First-principles data

r²SCAN+rVV10 predicts that NbMo2O6 (niobium molybdenum oxide) (P42/mnm, no. 136) has a calculated energy gap of 0.00 eV.

r²SCAN predicts that Ca3Au2Zn2Sb4 (P-3m1) (+2.4% biaxial strain in the (0001) plane) has a density of states within about 0.4 eV of the Fermi energy of 0.096 states/eV per atom, a strain energy per atom of 13.09 meV atom⁻¹ and a ⟨σ∥⟩ (tension positive) of 3.147 GPa.

HSE06 gives N3 P1 Zn2 (Cmc21, no. 36) (under uniaxial strain of +2.4% in the [100] direction) a calculated Eg^dir of 4.943 eV, a strain energy per atom of 5.352 meV atom⁻¹ and a σ (uniaxial, tension positive) of 6.743 GPa.

TASK predicts that 3R-NbS2 (R3m, no. 160) (under uniaxial strain of +3% in the [11-20] direction) (remark: doubtful: the average over energy may be far from the value at the Fermi level itself, and can even change the other way) has a density of states within about 0.2 eV of the Fermi energy of 0.873 states/eV per atom.

EAM (force field) gives TaW2Mo5 (P4/mmm) an isotropic shear modulus μ (Hill approximation) of 122.0 GPa, a Young's modulus (Voigt–Reuss–Hill average) of 319.1 GPa, an ω_max(Γ) of the simulation cell of 272.3 1/cm, a total energy with respect to the I4/mmm-ordered phase of 0.178 meV atom⁻¹, a VRH Poisson's ratio of 0.308 and a polycrystalline P-wave velocity of 5.743 km s⁻¹.

optB86b-vdW gives the Zr-Co compound ZrCo5 (F-43m, no. 216) a formation energy from the elements of -0.15 eV atom⁻¹.

PBE0 predicts that Ag1 Au1 Cd1 Se4 Si1 (I-4, no. 82) has a calculated energy gap of 1.60 eV.

HSE06 gives Ra2LaOsO6 (radium lanthanum osmium oxide) (Fm-3m, no. 225) (+3% biaxial strain parallel to (001)) a largest on-site spin moment of 2.241 μ_B.

PBEsol predicts that Ag4 Al1 B2 Ga1 S8 (C2, no. 5) has a harmonic mean of the directional hole effective masses of 0.817 m_e.

PET-MAD-S 1.6 (machine-learned potential) gives Zr3TiV2Ge4 (zirconium titanium vanadium germanide) (Amm2, no. 38) an isotropic shear modulus μ (Hill approximation) of 80.93 GPa, a Young's modulus (Voigt–Reuss–Hill average) of 200.9 GPa, a VRH Poisson's ratio of 0.241, a polycrystalline P-wave velocity of 5.862 km s⁻¹, a transverse sound velocity vt of the polycrystalline aggregate of 3.423 km s⁻¹ and a Debye temperature from elastic wave velocities of 438.2 K.

rSCAN gives C3 Si1 (Pmma, no. 51) (+1.5% biaxial strain parallel to (001)) an atomic volume of 8.2 Å^3/atom.

r²SCAN gives NaCl-type InSe a unit-cell parameter a of 5.862 Å, a ρ_calc of 6.391 g/cm³ and an average distance from each atom to its closest neighbor of 2.931 Å. In experiments on InSe (phase not stated), the density is 5.55 g/cm³.

LDA predicts that C6H2B2Cl2O4 (P-1, no. 2) (pressurized to 2 GPa) has a CBM effective mass of 1.32 m_e.

PBEsol predicts that the Ce-Ru-Cr compound CeRuCr (Imma, no. 74) (remark: not the ground state; doubtful) has a density of states within about 0.2 eV of the Fermi energy of 1.426 states/eV per atom.

PBEsol gives Ga1 In1 Li2 Se2 Te2 (Fmm2, no. 42) an atomic volume of 27.2 Å^3/atom.

WC gives ZnSnO3 (zinc tin oxide) (Amm2, no. 38) a formation energy from the elements of -1.34 eV atom⁻¹.

HSE06 predicts that the Co-Ni-Ag-Al compound CoNiAg2Al6 (Amm2, no. 38) (remark: doubtful: it includes the strain energy of another functional's geometry) has a formation energy from the elements of -0.12 eV atom⁻¹.

r²SCAN+rVV10 gives HgInBr4 (mercury indium bromide) (P-1, no. 2) (with the lattice vectors of HgGaBr4) a CBM effective mass of 0.82 m_e.

MACE-MPA-0 (machine-learned potential) predicts that LiIr2NaO6 (R3) has a bulk modulus B0 of 155 GPa.

LDA+U gives Ta2TiVO8 (tantalum titanium vanadium oxide) (Cmmm, no. 65) a net spin moment of 0.24 Bohr magnetons per atom.

LDA gives Ge1 Mo2 Ru2 Si3 (P4mm, no. 99) (with the lattice vectors of Co2Mo2Si3Ge) a calculated energy gap of 0.00 eV.

rSCAN predicts that ZrTaCoSi2 (zirconium tantalum cobalt silicide) (I-4m2, no. 119) has a density of states within about 0.2 eV of the Fermi energy of 0.486 states/eV per atom, a spin polarisation near the Fermi level of 4.27 % and a largest on-site spin moment of 1.493 μ_B.

HSE06 predicts that Ac1 Ba2 Cl2 La1 O4 (Amm2, no. 38) has an atomic volume of 24.0 Å^3/atom.

r²SCAN predicts that MnTcF6 (manganese technetium fluoride) (Fm-3m, no. 225) (collinear AFM, moments changing sign from one (111) plane to the next) (remark: doubtful: a missing or small moment may come from starting with too little spin, or none) has a calculated energy gap of 0.00 eV.